r2SCAN+rVV10 gives an isolated Zr atom on suspended single-layer h-BN containing a hexavacancy (one hexagonal ring removed) (remark: not checked against measurements; the atom falls into the opening, which then holds it; leaving the opening costs more) a barrier to pass through the sheet from where it lands of 0.00 eV.
optB88-vdW//rev-vdW-DF2 predicts that BO_ads → B_ads + O_ads on NiSi(111), Ni/Si-terminated (remark: not checked against measurements) has a reaction energy (each species adsorbed separately) of 0.00 eV.
r2SCAN+rVV10 predicts that a wurtzite-phase AlN(0001) layer between two iridium (111) contacts held at the same potential (ferroelectric: 8 cation layers, single domain, electrodes: FCC Ir strained to the ferroelectric, interfaces: abrupt) (remark: not checked against measurements) has an out-of-plane zero-field polarization of the structure in the film's middle (counted from the layered hexagonal structure) of 135.7 μC/cm², an electric displacement field in the film's middle of 136.1 μC/cm², an out-of-plane strain in the film's middle (relative to the bulk at the same in-plane lattice) of 0.0 % and a mean out-of-plane polar cation-anion offset in the bulk of 0.59 Å.
optB88-vdW//r2SCAN+rVV10 gives the reaction Mo(CO)6 → Mo(CO)6* (between the inhibitors) at a full inhibitor layer of C6H6 (bound by C6H6 → C6H5* + ½ H2; 2.6 per nm²) on bare Mo(110) (1.54 nm² cell) (remark: not checked against measurements; the inhibitors move aside, over an unknown barrier) a reaction energy (from the separated reactants to the adsorbed products) of -2.37 eV.
HSE06-D3(BJ)//r2SCAN+rVV10 gives the reaction Mg* + 2 Cl* + NH3(g) → Mg vacancy + MgCl2(NH3)(g) at a top Mg atom (originally bonded to 5 Cl) on MgCl2(10-14) slab (lateral cell area of 1.56 nm²) (remark: not checked against measurements) an overall reaction energy per atom removed of 2.19 eV.
ωB97M-V/SMD//B3LYP-D4 predicts that the aqueous reaction with reactants H3PO4 and S(GeH3)(GeH2OH) and products P(O)(OH)2(OGeH2OH) and SH(GeH3) (un-ionized molecules at 1 M in pure water, without explicit solvation) (remark: checked against only a few measurements) has a Gibbs energy of reaction at 25 °C of 0.7 kJ/mol and an electronic energy of reaction of 0.9 kJ/mol.
HSE06 hybrid DFT predicts that H_i defect in amorphous In-Zn oxide, cation ratio In:Zn = 1:3 (mean over 10 sites with 3 Zn around the hydroxyl's O, Fermi level at the conduction band minimum, against ½H2) (remark: a learned potential made the glass; not checked against measurements) has a formation energy (charge +1) of -0.86 eV.
HSE06-D3(BJ)//r2SCAN+rVV10 with a ωB97M-V cluster correction gives the reaction Br* + H* → HBr(g) (recombinative desorption) at neighbouring atoms of two dimers in one row (Ge-Br and Ge-H) on otherwise H-terminated Ge(001)-(2×1) (2.56 nm² slab cell) (remark: r2SCAN+rVV10 missed its lab check on barriers; no saddle was found) an activation barrier of 2.65 eV.